First-principles data

## monoclinic HfO2, Ca–Sc defect pair (Ca_{Hf}–Sc_{Hf})
r2SCAN meta-GGA results
remark: the host may rearrange around Ca_Hf–Sc_Hf(-1); the host may rearrange around Ca_Hf(0)
pair binding energy (isolated defects minus complex) for (Ca_{Hf}–Sc_{Hf})⁻ formed from Ca_{Hf}⁰ + Sc_{Hf}⁻: 0.49 eV